Calculated properties

Task: estimate the HSE06-D3(BJ)//r²SCAN+rVV10 result for the reaction O-Ta(NMe2)4* + H2O → O-Ta(NMe2)3(OH)* + HNMe2 (co-reactant's ligand exchange; following O-H* + Ta(NMe2)5 → O-Ta(NMe2)4* + HNMe2; the grafted Ta is bonded to one O of the surface) on α-cristobalite SiO2(101) with 4.9 single silanols per nm² (1.63 nm² cell) (remark: r2SCAN+rVV10 missed its lab check on barriers).
Answer: surface reaction barrier from the adsorbed reactant, E_act 0.44 eV, energy of the transition state above the separated reactants -0.24 eV, reverse reaction barrier relative to the adsorbed product state 1.08 eV and maximum uphill energy along the full pathway through desorption, from any state to any later one 0.93 eV

Q: What does r²SCAN+rVV10 give for the etch step *Nb + *Cl → NbCl(g) (the Nb is an adatom, and takes Cl from the terrace) on Nb(110) with 0.8×10¹⁴ cm⁻² Cl adsorbed on the terrace (A = 1.23 nm² per surface cell) (remark: not checked against measurements; the saddle may be that of another motion)?
A: The activation energy barrier is 0.45 eV and the E_TS − E_intermediate for the reverse step is 0.25 eV.